DFT results

When AlMe2(OiPr) adsorbed on bare monoclinic HfO2(-111) (molecularly adsorbed at 0.76 per nm²) is calculated with HSE06-D3//r²SCAN+rVV10 (remark: not checked against measurements; counts from the monomer, though the vapour can be largely dimers), the adsorption energy (negative if bound) is -3.62 eV.

We ran HSE06-D3//r²SCAN+rVV10 on GaEt3 adsorbed on bare Si0.5Ge0.5(100), with buckled dimers (p(2×2)) (coverage 0.82 per nm², intact) (remark: the same calculation in r2SCAN+rVV10 missed its lab check; one random arrangement of the alloy; at best metastable, as a reacted form is lower in r2SCAN+rVV10) and found that its adsorption energy (negative if bound) is -1.32 eV.

When Cl adatom on H-terminated Ge(100)-(2×1) (one H per dimer atom) (adsorbate loading of 0.78 per nm²) is calculated with r²SCAN+rVV10 (remark: not checked against measurements; a self-trapped state could be lower; the gap nearly closes, so it's sensitive to the cell and method), the adsorption energy (negative if bound) is -1.76 eV and the adsorption energy (against half a free Cl2 molecule) is -0.45 eV.

We ran r²SCAN+rVV10//rev-vdW-DF2 on Ir(MeCp)(cod) adsorbed on Ir(111) precovered with 1.2 (MeCp) per nm² (1.61 nm² cell, cod: 1,5-cyclooctadiene) (remark: the same calculation in rev-vdW-DF2 missed its lab check on clean surfaces) and found that its adsorption energy (negative if bound) is -1.42 eV.

We ran HSE06-D3//r²SCAN+rVV10 on NF3 adsorbed on amorphous Al2O3 with 7.2 F per nm² (coverage 0.90 per nm², intact) (remark: not checked against measurements; partly dissociated, with a bond stretched by over 18%; one small patch, and a learned potential made the glass; the surface is metastable, as it has a lower form; at best metastable, as a reacted form is lower in r2SCAN+rVV10) and found that its adsorption energy (negative if bound) is -0.19 eV.

When ZrCl4 adsorbate on 4H-SiC(0001) with a complete Si–OH termination layer (molecularly adsorbed at 1.02 per nm²) is calculated with r²SCAN+rVV10 (remark: not checked against measurements; an idealized termination), the adsorption energy (negative if bound) is -0.45 eV.

When AsH3 adsorbed on the clean Mo(110) surface (molecularly adsorbed at 0.89 per nm²) is calculated with r²SCAN+rVV10 (remark: this method missed its lab check; at best metastable, as a reacted form is lower in r2SCAN+rVV10), the adsorption energy (negative if bound) is -1.18 eV.

When SiCl4 adsorbed on a free monolayer of MoS2, with one top S in 16 missing (coverage 0.72 per nm², intact) is calculated with RPA@PBEsol//r²SCAN+rVV10 (remark: not checked against measurements), the adsorption energy (negative if bound) is -0.37 eV.

We ran r²SCAN+rVV10 in VASP on MeOH adsorbed on hydroxylated wurtzite ZnO(10-10), with 3.0 terminal OH, 3.0 bridging OH and 3.0 H2O per nm² (molecularly adsorbed at 0.75 per nm²) (remark: not checked against measurements) and found that its adsorption energy (negative if bound) is -0.73 eV.

We ran r²SCAN+rVV10//rev-vdW-DF2 on SiF2 adsorbed on Si-terminated C49-TiSi2(021) (axes a < c < b) (remark: the same calculation in rev-vdW-DF2 missed its lab check) and found that its adsorption energy (negative if bound) is -2.39 eV and its formation energy (against HF(g), SiH4(g) and H2(g)) is -3.25 eV.

We ran rev-vdW-DF2//r²SCAN+rVV10 on (di-sec-butylamino)silane adsorbed on α-cristobalite SiO2(101) with 4.9 single silanols per nm² (molecularly adsorbed at 0.61 per nm²) (remark: the same calculation in r2SCAN+rVV10 missed its lab check) and found that its adsorption energy (negative if bound) is -0.65 eV.

We ran rev-vdW-DF2//r²SCAN+rVV10 on atomic N adsorbed on bare bixbyite In2O3(111) (adsorbate loading of 0.56 per nm²) (remark: not checked against measurements; the gap nearly closes, so it's sensitive to the cell and method; a bond of the surface opens) and found that its adsorption energy (negative if bound) is -2.58 eV and its adsorption energy (against half a free N2 molecule) is 2.58 eV.

We ran optB88-vdW//rev-vdW-DF2 on Al(C2H5)Cl2 adsorbed on the Al/Rh termination of RhAl(110) (remark: the same calculation in rev-vdW-DF2 missed its lab check) and found that its adsorption energy (negative if bound) is -1.93 eV and its formation energy (against Al(s), CH4(g), HCl(g) and H2(g)) is -2.94 eV.

When Cr(acac)3 on an unpassivated Cu(111) surface (molecularly adsorbed at 0.67 per nm²) is calculated with vdW-DF2 (remark: the same calculation in r2SCAN+rVV10 missed its lab check; partly dissociated, with a bond stretched by over 18%), the adsorption energy (negative if bound) is -0.13 eV.

We ran ωB97M-V//r²SCAN+rVV10 on HCl on AlN(10-10) with full NH2 coverage of the top Al atoms and full H coverage of the top N atoms (one per atom) (molecularly adsorbed at 1.08 per nm²) (remark: not checked against measurements; at best metastable, as a reacted form is lower in r2SCAN+rVV10) and found that its adsorption energy (negative if bound) is -0.18 eV.

We ran rev-vdW-DF2 on ZnEt2 adsorbed on Ru(0001), with a quarter layer of O in hcp hollows (2×2) (molecularly adsorbed at 0.57 per nm²) (remark: not checked against measurements; at best metastable, as a reacted form is lower in r2SCAN+rVV10) and found that its adsorption energy (negative if bound) is -1.17 eV.

When MoO2Br2 adsorbed on Si-terminated Mo3Si(110) is calculated with rev-vdW-DF2 (remark: this method missed its lab check), the adsorption energy (negative if bound) is -3.38 eV and the formation energy (against Mo(s), HBr(g), H2O(g) and H2(g)) is -4.01 eV.

When O2 on the Si-terminated tetragonal MoSi2(112) surface at an initial O coverage of 12.1 atoms/nm² (surface cell area 1.24 nm²) is calculated with RPBE//rev-vdW-DF2 (remark: the same calculation in rev-vdW-DF2 missed its lab check on clean surfaces; the surface itself rearranges; it may split as it lands; the layer has a lower arrangement that the search missed; may include a further rebuilding of the surface), the adsorption energy (negative if bound) is -2.12 eV.

When Sn(NMe2)4 adsorbed on Si(110), with one H on each top Si atom (molecularly adsorbed at 0.80 per nm²) is calculated with ωB97M-V//r²SCAN+rVV10 (remark: not checked against measurements), the adsorption energy (negative if bound) is -0.70 eV.

We ran RPBE-D3//r²SCAN+rVV10 on the WOCl4/anatase TiO2(101) adsorption system with a bare substrate (molecularly adsorbed at 0.86 per nm²) (remark: not checked against measurements; partly dissociated, with a bond stretched by over 18%; at best metastable, as a reacted form is lower in r2SCAN+rVV10) and found that its adsorption energy (negative if bound) is -1.34 eV.

We ran vdW-DF2 on ZnEt2 adsorbed on θ-TaN(0001), with a full layer of NH in the places of the next N (molecularly adsorbed at 1.12 per nm²) (remark: not checked against measurements; an idealized termination) and found that its adsorption energy (negative if bound) is -0.54 eV.

When CoCp(CO)2 adsorbed on β-Si3N4(0001) with 6.0 OH and 6.0 NH per nm² (coverage 0.67 per nm², intact) is calculated with HSE06-D3//r²SCAN+rVV10 (remark: not checked against measurements; the surface is metastable, as it has a lower form), the adsorption energy (negative if bound) is -0.64 eV.

When C2H6 adsorbed on Si-terminated Mo5Si3(110) is calculated with r²SCAN+rVV10//rev-vdW-DF2 (remark: the same calculation in rev-vdW-DF2 missed its lab check), the adsorption energy (negative if bound) is -0.26 eV and the formation energy (against CH4(g) and H2(g)) is 0.54 eV.

When RuCp2 adsorbed on TiN(111), with a full layer of O in the places of the next N (coverage 1.08 per nm², intact) is calculated with RPA@PBEsol//r²SCAN+rVV10 (remark: not checked against measurements; an idealized termination; a bond of the surface opens), the adsorption energy (negative if bound) is -0.64 eV.

We ran RPBE-D3//r²SCAN+rVV10 on atomic F adsorbed on graphite(0001) (coverage 0.77 per nm²) (remark: not checked against measurements) and found that its adsorption energy (negative if bound) is -1.53 eV and its adsorption energy (against half a free F2 molecule) is -0.55 eV.

We ran rev-vdW-DF2 on Si2H6 adsorbed on a (111) rhodium surface already carrying 1.3 acetylacetonate groups per square nanometer (1.57 nm² cell, acac: acetylacetonate) (remark: this method missed its lab check on clean surfaces; an adsorbed state may be short-lived; only a state on top of the layer, and a chemisorbed one may have been missed; it may split as it lands) and found that its adsorption energy (negative if bound) is -0.25 eV.

When Al(CH3)3 adsorbed on the bare MgO(100) surface (molecularly adsorbed at 0.71 per nm²) is calculated with RPA+rSE@PBEsol//r²SCAN+rVV10 (remark: not checked against measurements; counts from the monomer, though the vapour can be largely dimers), the adsorption energy (negative if bound) is -1.85 eV.

We ran vdW-DF2 on CH3 on clean CoSi2(111) with a Si-Co-Si trilayer termination (molecularly adsorbed at 0.91 per nm²) (remark: not checked against measurements) and found that its adsorption energy (negative if bound) is -2.08 eV.

We ran RPBE//rev-vdW-DF2 on CH3NH2 adsorbed on W(110) (remark: the same calculation in rev-vdW-DF2 missed its lab check) and found that its adsorption energy (negative if bound) is -0.76 eV and its formation energy (against CH4(g), NH3(g) and H2(g)) is 0.40 eV.